DFT results

1. Zn2Si2As3P (#5), (001) surface plane: r²SCAN E_surf 0.9 J m⁻²
2. Mg4Rh3Ag (R-3m): r²SCAN (remark: the crystal is unstable) reaction energy for release of solid Mg 0.66 eV per Mg atom
3. Y2SiTe (#166): r²SCAN crystallographic density Dx 5.02 g/cc, energy relative to competing phases 11 meV/atom, E_coh 5.09 eV/atom, electronic density of states at the Fermi level N(EF) 0.11 per eV per atom
4. Ti3ON (#161), (10-11) surface plane: r²SCAN E_surf 2.2 J m⁻²
5. FeCo8 (#139), j: 0.62, double counting: fixed, bands: pbesol, kelvin: 600: PBEsol+DMFT at 600 K with J = 0.62 eV and a fixed double counting, paramagnetic calculated paramagnetic-phase band gap from dynamical mean-field theory 0.0 eV, DMFT mass renormalization 1.90, DMFT Sommerfeld coefficient Cel/T per formula unit 90.0 mJ/(mol K²), maximum persistent local moment μ_loc (one Cartesian component, paramagnetic DMFT) 1.20 μB, largest equal-time local moment along one axis in DMFT 2.10 μB
6. LaBi3Ni4O12 (#1): r2SCANh mean atomic volume 11 Å³ per atom
7. CuHg2AlS4 (I-42m): r²SCAN first-stage gravimetric sulfur release capacity 10.3 %
8. Pd5TlAs (#123): PBEsol incompressibility 166 GPa
9. trirutile-type Li2MoF6 (P42/mnm): r2SCAN+U formation energy per atom -3.0 eV/atom
10. ThNiGe3 (#10), (11-2) surface plane, spin-paired calculation: r²SCAN E_surf 0.9 J m⁻²
11. CuAlCr4S8 (#216), (111) surface plane: r²SCAN (remark: may be polar) E_surf 0.9 J m⁻²
12. TmMn6Ga2Sn4 (#191): r²SCAN shear modulus G 55 GPa, Young's modulus E 131 GPa
13. BaYTl2 (#123), (103) surface plane: r²SCAN E_surf 0.7 J m⁻²
14. Zr4TiN5 (#87), (310) surface plane: r²SCAN WF 2.2 eV
15. YMn2GeSi (#107), (105) surface plane: r²SCAN E_surf 1.4 J m⁻²
16. KMn3O6 (#15): r2SCAN+U mean atomic volume 14 Å³ per atom
17. Er2OS2 (#14): HSE06 (remark: 4f moments left out) magnetization M 0.0 Bohr magnetons per atom
18. Mn2RhPb (#119), double counting: fixed, bands: pbesol, kelvin: 600: PBEsol+DMFT at 600 K with a fixed double counting percentage of magnetic-ion-derived states at the poorer edge of the DMFT gap Eg, reported as 0 if Eg is zero or set by a wide band 0.00 %, mean persistent Mn moment (DMFT) 3.47 μB
19. KIrF6 (#148): HSE06 calculated band gap 2.0 eV
20. SrZrP2 (#166): r²SCAN formation energy per atom -1.4 eV/atom
21. WRu2Zn (Fm-3m), (331) surface: r²SCAN WF 4.6 eV
22. Pt2Si (#139): r²SCAN shear modulus G 76 GPa, Young's modulus E 205 GPa
23. Sr3CaS4 (Cmmm), (010) surface: r2SCAN+rVV10 E_surf 0.6 J m⁻²
24. Al2Se2S (Imm2): r²SCAN crystallographic density Dx 3.32 g/cc, energy relative to competing phases 9 meV/atom, E_coh 4.12 eV/atom